Calculated properties

hydroxylated α-cristobalite SiO2(101) (single silanols, 4.9 OH/nm²), Hf atom (in AlCl3HHfO2; bonded to O and 3 Cl, and to O of the surface) of the adsorbed product of the step Al-O-H* + HfCl4 → Al-O-HfCl3* + HCl (earlier: AlMe3 monomer binds at O-H and loses Me as CH4, then H2O replaces the grafted group's Me with OH, releasing CH4 (twice)), surface concentration Γ = 0.61 nm⁻² by r2SCAN ΔSCF on r2SCAN+rVV10 geometries (remark: its lab check passed, but had no case like this; its calibration, in a metal, may not carry over; the product may have lower forms; less sure for a transition metal in a compound) => Hf 4f7/2 XPS peak position on a binding-energy scale zeroed at the adsorbate-free surface's vacuum level and calibrated with one measured line 22.90 eV
protolytic elimination of CH3CHCH2 from Pt(CH2CHCH2)2 + HCOOH to form Pt(CH2CHCH2)(HCOO) in the gas phase by transition-state theory with Eckart tunneling on ωB97M-V//ωB97X-D3(BJ) (remark: this method missed its lab check on rates; part of the path wasn't followed, so the barrier may be higher) => log10 of the high-pressure-limit rate constant (cm³ molecule⁻¹ s⁻¹) at 100 °C -22.1, log10 of the high-pressure-limit rate constant (cm³ molecule⁻¹ s⁻¹) at 200 °C -20.6, log10 of the high-pressure-limit rate constant (cm³ molecule⁻¹ s⁻¹) at 300 °C -19.5, log10 of the high-pressure-limit rate constant (cm³ molecule⁻¹ s⁻¹) at 400 °C -18.7
gas-phase dissociation BMe2(NHMe)⁺ → BMe(NHMe) + CH3⁺ by ωB97M-V//ωB97X-D3(BJ) (remark: not checked against measurements) => E_diss at 0 K 5.23 eV
the gas-phase reaction MoCl5 + cyclo[OSiH2OSiH2] → Mo(OSiH2OSiH2Cl)Cl4, second reactant: a molecular model of a siloxane ring of two Si; surface modeled: silica by ωB97M-V//ωB97X-D3(BJ) (remark: not checked against measurements) => 298 K reaction enthalpy -163.6 kJ mol⁻¹, reaction Gibbs free energy (T = 100 °C, p = 1 bar) -106.8 kJ mol⁻¹, reaction Gibbs free energy (T = 200 °C, p = 1 bar) -90.2 kJ mol⁻¹, reaction Gibbs free energy (T = 300 °C, p = 1 bar) -73.6 kJ mol⁻¹, reaction Gibbs free energy (T = 400 °C, p = 1 bar) -56.9 kJ mol⁻¹
low-density a-InGaZnO4 model with ρ = 5.24 g·cm⁻³, O atom (bonded to 2 Ga and 1 Zn at 1.81 to 1.93 Å), sample 2, generated by quenching, no defect introduced by LAK on r2SCAN geometries (remark: such values missed their lab check; a learned potential made the glass) => nuclear quadrupole coupling constant C_Q of ¹⁷O 5.02 MHz
SiCl3I* → SiCl2I* + Cl* on the Si-terminated tetragonal MoSi2(112) surface by rev-vdW-DF2 (remark: this method missed its lab check) => forward barrier E_a,fwd, referenced to the adsorbed reactant 0.61 eV, E_TS relative to the gas-phase reactant 0.08 eV
In-Ga-Zn oxide (amorphous, 1:3:2 metal atomic ratio), Ga atom (with a share of the trapped electrons; neighbours O at 1.85, 2.01 and 2.08 Å; nearest metal Zn at 2.57 Å; 1.59 Å from the defect) at an O vacancy holding one H (charge -1; as H on metal; the missing O was bonded to 1 In, 1 Ga and 1 Zn; nearest metals Zn at 1.5 Å, Ga at 1.6 Å, In at 2.4 Å, Ga at 3.1 Å and Zn at 3.3 Å) by r2SCAN (remark: a learned potential made the glass; the structure isn't a minimum in HSE06; metals trap two of the electrons, and in HSE06 such forms are almost never as stable as charge +1) => additional s electron count in the atom's sphere compared with its defect-free value 0.16
gas-phase reaction Si(nPr)(OMe)3 + NH3 → Si(nPr)(NH2)(OMe)2 + MeOH by CCSD(T)//PBE0-D3(BJ) (remark: not checked against measurements) => ΔH_298K for the reaction 49.9 kJ mol⁻¹
4H-SiC (P6_3mc, No. 186), substitutional Pd impurity at the C site, 4H structure, h site of the C sublattice, defect charge +2, 1 × 10^20 defects per cm³, scattering by free carriers omitted, mean over directions by PBEsol (partly with r2SCAN force constants) + T-matrix and Boltzmann transport (remark: the same calculation in r2SCAN missed its lab check on dopants that give free carriers; the defect's scattering is probably a little low; from a small supercell, whose images affect the defect strongly) => k_L (T = 300 K, boundary scattering length 20 nm) 24.5 W m⁻¹ K⁻¹, k_L (T = 300 K, boundary scattering length 100 nm) 54.3 W m⁻¹ K⁻¹, k_L (T = 300 K, boundary scattering length 1000 nm) 98.0 W m⁻¹ K⁻¹
alpha-Al2O3, substitutional As impurity at the Al site, charge -3, spin 1/2, about C1 symmetry, nucleus: O with 4 Al at 1.83 to 2.00 Å, 2.89 Å from the atom with the most spin by r2SCAN on HSE06 geometries (remark: this charge is never the stable one; in a test radical the isotropic part was over 25% off the all-electron value) => ¹⁷O hyperfine coupling (A_xx + A_yy + A_zz)/3 -69.9 MHz, ¹⁷O axial hyperfine parameter b with A∥ = a + 2b -6.49 MHz
chromium–platinum neutral-atom pair in isolation, lowest state identified, spin-unrestricted SCF by scalar-relativistic r2SCAN => ⟨S**2⟩ at r = 1.3 Å 2.00, ⟨S**2⟩ at r = 1.4 Å 2.01, ⟨S**2⟩ at r = 1.5 Å 6.03, ⟨S**2⟩ at r = 1.6 Å 6.04, ⟨S**2⟩ at r = 1.8 Å 6.07, ⟨S**2⟩ at r = 2 Å 6.16
La_Hf at the 180° domain wall on (010) in polar orthorhombic Hf0.5Zr0.5O2 (space group Pca2_1), with the tetragonal pattern kept and the polar layers in register, cations ordered in planes that alternate along c, at -2% biaxial strain across the polar axis, charge -1, defect at (0, 0, 0) of the non-polar parent's cell, one defect per 53 Å² of wall by PBEsol on r2SCAN+rVV10 geometries (remark: not checked against measurements; the periodic cell distorts the wall's potential step; uncorrected for its images' field, which can attract the wall) => unsigned energy difference of the defect between the two domains 0.022 eV
bond-breaking attack of water aided by F⁻ on the Si–Si bond of the Si model cluster Si(SiH3)F2-SiH3 in aqueous solution, 3 additional explicit water molecules, 1 M etchant, associative mechanism by PBE0-D3(BJ)/SMD//B3LYP-D4 (remark: this method missed its lab check; the change with temperature is unreliable) => base-10 logarithm of the per-bond Eyring rate in s⁻¹ at 80 °C and an etchant concentration of 1 mol L⁻¹ 3.2
(-111)-oriented monoclinic HfO2 after surface hydroxylation (2.3 × 10¹⁴ terminal and 2.3 × 10¹⁴ bridging OH groups/cm²), N atom (in C9H24HfN3O3; bonded to 2 C and Hf, and to Hf of the surface; one of 2 alike) of the adsorbed product of the step O-Hf(NEtMe)3* + O3 → O-Hf(NEtMe)2(NMeCHMe-OOOH)* (earlier: Hf(NEtMe)4 binds at O-H and loses NEtMe as HNEtMe), surface concentration Γ = 0.76 nm⁻² by r2SCAN ΔSCF on r2SCAN+rVV10 geometries (remark: its lab check passed, but had no case like this; the product may have lower forms) => N 1s XPS peak position on a binding-energy scale zeroed at the adsorbate-free surface's vacuum level and calibrated with one measured line 403.21 eV
NH3 overlayer on ZrSi2(021) (Si termination, c < a < b), surface cell area 0.92 nm² by optB88-vdW//rev-vdW-DF2 (remark: not checked against measurements) => average E_ads at 1.1 adsorbates/nm², negative for exothermic adsorption -0.96 eV, average E_ads at 2.2 adsorbates/nm², negative for exothermic adsorption -0.87 eV, average E_ads at 3.3 adsorbates/nm², negative for exothermic adsorption -0.78 eV, average E_ads at 4.4 adsorbates/nm², negative for exothermic adsorption -0.71 eV, average E_ads at 5.5 adsorbates/nm², negative for exothermic adsorption -0.61 eV, average E_ads at 6.6 adsorbates/nm², negative for exothermic adsorption -0.54 eV
unsupported (100) nanosheet comprising 8 cationic layers of t-ZrO2 (P42/nmc), HCl adsorbed on both surfaces at 3 per 37 Å² each, indexed to lattice parameters 3.6, 3.6 and 5.2 Å by r2SCAN on r2SCAN+rVV10 geometries (remark: not checked against measurements) => γ_surf (mean of both faces, relative to the crystal and free HCl at 0 K) -0.32 J/m², E_form from bulk monoclinic P21/c and free molecular HCl at 0 K -13.7 meV per cation, ΔE_bulk of the parent phase relative to the m-phase (P21/c) 79.8 meV per cation
zinc-blende SiGe (F-43m), interstitial F, an ordered alloy, charge 0, spin 1/2, about Cs symmetry, nucleus: Si with 4 Ge at 2.36 to 2.40 Å, 2.36 Å from the atom with the most spin, mean of 3 alike by r2SCAN on HSE06 geometries (remark: this charge is never the stable one) => Voronoi atomic spin population ρ 0.048 electrons
TaN (P-6m2, No. 187), vacancy-mediated Co diffusion, replacing nitrogen, with a nitrogen-site vacancy as its partner by optB86b-vdW on r2SCAN geometries (remark: not checked against measurements) => vacancy–solute binding energy, positive for attraction 1.41 eV
clean (111) surface of copper, tricarbonyl(trimethylenemethane)ruthenium adsorbed on a full inhibitor layer of butylphosphonic acid (bound by BuPO3H2 → PC4H10O3* + ½ H2; 5.4 per nm²), less one molecule per cell,, 1.48 nm² supercell by optB88-vdW//r2SCAN+rVV10 (remark: not checked against measurements; the reference layer relaxed to a lower form) => non-dissociative adsorption energy (negative if bound) -0.58 eV
V_O filled by one H in amorphous Ga-Zn-O, Ga:Zn = 1:5, H bound to Zn/Ga at 1.61/1.84 Å, q = -1, no O closer to H than the one at 2.44 Å by r2SCAN (remark: a learned potential made the glass; this method's wavenumbers just missed their lab check) => highest hydrogen mode frequency, harmonic 1655 cm^-1, Bader net charge on hydrogen -0.45 e
Mo(110) with half a monolayer of O adsorbed at three-fold hollows in a (2×1) pattern, Cl atom (bonded to Hf, and to 2 Mo of the surface) of intact adsorbed HfCl4, surface concentration Γ = 0.89 nm⁻² by PBEsol ΔSCF on r2SCAN+rVV10 geometries (remark: its lab check passed, but had no case like this; at best metastable, as a reacted form is lower) => Cl 2p3/2 core-level binding energy relative to E_F (calibrated against one experimental peak) 198.96 eV
Br-terminated Ge(001)-(2×1), reaction H2(g) + Br* → H* + HBr(g) (exchange with a surface group; the two bonds swap partners) at a surface Ge atom, 2.56 nm² surface cell by RPBE//r2SCAN+rVV10 (remark: not checked against measurements) => energy of adsorption before reaction, with negative values for bound states 0.02 eV, ΔE_rxn from the separated reactants to the separated products 0.42 eV, reaction energy from separated reactants to adsorbed products, before desorption 0.45 eV, desorption energy of the gas-phase product -0.03 eV
surface reaction CH2(ads) + O(ads) → CH(ads) + OH(ads) on W(110) by harmonic transition-state theory on r2SCAN+rVV10//rev-vdW-DF2 (remark: the same calculation in rev-vdW-DF2 missed its lab check on barriers) => 200 °C forward rate constant per site at unit coverages, log10(k/s⁻¹) 0.8, 300 °C forward rate constant per site at unit coverages, log10(k/s⁻¹) 2.9, 400 °C forward rate constant per site at unit coverages, log10(k/s⁻¹) 4.4, log₁₀(k_−1/s⁻¹), reverse step, per site with θ = 1 for each reacting adsorbate, T = 300 °C 6.1
(2×2)-O_hcp/Ru(0001) at θ_O = 0.25, C atom (bonded to 3 H and Si; one of 3 alike) of intact adsorbed SiMe3Cl, surface concentration Γ = 0.99 nm⁻² by r2SCAN ΔSCF on r2SCAN+rVV10 geometries (remark: not checked against measurements; at best metastable, as a reacted form is lower; the hole is probably overscreened in this small cell) => C 1s core-level shift (CLS) referenced to C with 3 H and one Si as neighbors in the free chlorotrimethylsilane molecule, with the adsorbate-free substrate's work function added -0.54 eV, final-state (screening) part of the C 1s shift (relative to C bonded to 3 H and Si in gaseous SiMe3Cl, after adding the adsorbate-free surface's work function) -1.54 eV